DFT results

We ran r2SCAN+D3(BJ) on HfTa$_{2}$Pt$_{2}$S$_{10}$ (C2/m, no. 12) (ε$_{biax}$ = +1.5% in the (100) plane) and found that its largest Pt–ligand distance in the first coordination shell is 2.413 Å and its strain along the (100) plane normal is -0.962 %. We ran r²SCAN on CaPtGe (Imm2) (at 3 GPa) and found that its largest Pt–ligand distance in the first coordination shell is 2.541 Å and its ΔV/V$_{0}$ is -2.935 %. We ran GGA-PBEsol on TaPt$_{2}$ (Cmcm, no. 63) (under uniaxial strain of +1.5% in the [100] direction) and found that its largest Pt–ligand distance in the first coordination shell is 3.111 Å and its average transverse strain is -0.442 %. When MgPt$_{5}$ (Cmmm, no. 65) (under uniaxial strain of +1.5% in the [100] direction) is calculated with r²SCAN, the largest Pt–ligand distance in the first coordination shell is 2.898 Å. When B19 MoPt (ε$_{biax}$ = -2.4% in the (010) plane) is calculated with r²SCAN, the largest Pt–ligand distance in the first coordination shell is 2.799 Å and the strain along the (010) plane normal is 1.941 %. We ran r²SCAN on PtAu$_{3}$ (C2/m, no. 12) (ε$_{biax}$ = -2.4% in the (001) plane) and found that its largest Pt–ligand distance in the first coordination shell is 2.929 Å and its strain along the (001) plane normal is 4.199 %. When PtSBr$_{2}$ (P2$_{1}$/m, no. 11) (ε$_{biax}$ = -1% in the (100) plane) is calculated with r2SCAN+rVV10, the largest Pt–ligand distance in the first coordination shell is 2.504 Å and the strain along the (100) plane normal is 1.187 %. When HfTaPt$_{10}$ (C2/m, no. 12) (ε$_{biax}$ = -2% in the (001) plane) is calculated with r²SCAN, the largest Pt–ligand distance in the first coordination shell is 2.939 Å and the strain along the (001) plane normal is 2.508 %.